Calculations on cubic As1 F6 Li1 Rb2 (space group Fm-3m) (-3.6% [001] uniaxial strain) with AM05 (remark: doubtful) yield an electron effective mass of 1.46 electron masses.

Calculations on monoclinic hafnium zirconium sulfide HfZr2S6 (space group C2/m) with rev-vdW-DF2 (remark: doubtful) yield an electron effective mass of 0.60 electron masses.

With HSE06, we obtain for rhombohedral sodium cadmium iodide NaCdI3 (space group R-3) an electron effective mass of 0.28 electron masses.

As measured, Kr (solid, Fm-3m) has an electron mass of 0.5 m_e (from Wannier series of methyl iodide impurity, impurity absorption spectra). Calculations on Kr (space group Im-3m) with rVV10 yield an electron effective mass of 0.43 electron masses.

Calculations on tetragonal hafnium iron platinum antimonide Hf2FePtSb2 (space group I-42d) with r2SCAN+rVV10 (remark: doubtful) yield an electron effective mass of 1.87 electron masses.

With rVV10, we obtain for triclinic C2 F6 Hg2 O6 S2 (space group P-1) (under 1.5 GPa pressure) (remark: doubtful) an electron effective mass of 6.00 electron masses.

Calculations on rhombohedral Al1 Hf1 Mg1 O6 Sc1 (space group R3) (same cell size and shape as MgAlGaHfO6) with PBEsol yield an electron effective mass of 1.75 electron masses.

Calculations on Ru4Si3Ge (space group R3) with TASK (remark: doubtful: the gap is so narrow that the bands may be inverted) yield an electron effective mass of 1.02 electron masses.

With vdW-DF-C09, we obtain for HP1-silicon disulfide (uniaxially strained by -3.6% along [001], zero transverse strain) an electron effective mass of 0.50 electron masses.

Calculations on Pb2Cd2SnSe5 (space group P-1) (at 2 GPa) with r²SCAN yield an electron effective mass of 0.32 electron masses.

With PBEsol, we obtain for trigonal ordered MgS0.125Se0.875 (space group P3m1) an electron effective mass of 0.20 electron masses.

With rVV10, we obtain for triclinic C14H4S12 (space group P-1) (remark: doubtful) an electron effective mass of 2.46 electron masses.

With r2SCAN-L, we obtain for tetragonal ordered Cd0.25Zn0.75O (space group P-4m2) an electron effective mass of 0.09 electron masses.

With r²SCAN, we obtain for monoclinic Ca5 Mg1 S1 Te5 (space group Cm) (+1.5% biaxial strain parallel to (100)) (remark: doubtful) an electron effective mass of 0.40 electron masses.

Calculations on Si2HCl5 (space group P21/c) (+3.6% uniaxial strain along [001]) with r2SCAN+D3(BJ) (remark: doubtful) yield an electron effective mass of 2.24 electron masses.

Calculations on AgCN (space group R3m) (-1% biaxial strain in the (11-20) plane) with HSE06+D3 yield an electron effective mass of 0.63 electron masses.

With LDA (VWN), we obtain for cubic cesium potassium gallium fluoride Cs2KGaF6 (space group Fm-3m) an electron effective mass of 0.46 electron masses.

Calculations on Mg3SSeTe (space group Imm2) with PBEsol yield an electron effective mass of 0.21 electron masses.

Calculations on monoclinic C2H6N4Se2 (space group P2_1/c) (under 3 GPa pressure) with LDA yield an electron effective mass of 2.35 electron masses.

Calculations on rhombohedral Pt1 S7 Sn3 Te1 (space group R3m) (+1% [0001] uniaxial strain) with vdW-DF-C09 (remark: doubtful) yield an electron effective mass of 0.72 electron masses.

Calculations on trigonal cesium scandium manganese chloride CsScMnCl6 (space group P312) with r²SCAN (remark: doubtful) yield an electron effective mass of 4.11 electron masses.

With r²SCAN, we obtain for tetragonal Ag1 K5 O2 Se1 (space group P4/mmm) (-1% [001] uniaxial strain) (remark: doubtful) an electron effective mass of 1.13 electron masses.

As measured, Bi2Se3 (R-3m) has an electron mass of 0.16 m_e (density-of-states, from transport, extrapolated to band edge). With r2SCAN+D3(BJ), we obtain for orthorhombic bismuth selenide (Bi2Se3) (space group Pccn) an electron effective mass of 0.27 electron masses.

Calculations on delafossite CuGaO2 (space group R-3m) with r²SCAN yield an electron effective mass of 0.48 electron masses.

Calculations on monoclinic C11H7N (space group P2_1) (+2.25% biaxial strain in (001), no Poisson relaxation) with rVV10 yield an electron effective mass of 3.41 electron masses.

Calculations on alpha-cristobalite germanium dioxide (uniaxially strained by -2.4% along [110], zero transverse strain) with LDA yield an electron effective mass of 0.42 electron masses.

With PBEsol, we obtain for monoclinic barium strontium lead oxide Ba3Sr2PbO6 (space group C2) (same cell size and shape as Ba3Sr2CaO6) an electron effective mass of 0.63 electron masses.

With HSE06, we obtain for monoclinic N4 Nb1 O2 Ta1 Y2 (space group Pm) (remark: doubtful) an electron effective mass of 1.08 electron masses.

Calculations on C10H8Br2Cl2N2Pd (space group P-1) (at 1 GPa) with LDA (remark: doubtful) yield an electron effective mass of 6.38 electron masses.

With r2SCAN+SOC, we obtain for TaO2 (space group I41/a) (+1.5% shear strain between [110] and [001]) an electron effective mass of 1.69 electron masses.

Calculations on tetragonal cesium manganese antimonide CsMnSb (space group P4/nmm) with vdW-DF2 (remark: doubtful) yield an electron effective mass of 1.47 electron masses.

With TASK, we obtain for trigonal magnesium tin sulfide Mg2SnS4 (space group P-3m1) an electron effective mass of 0.54 electron masses.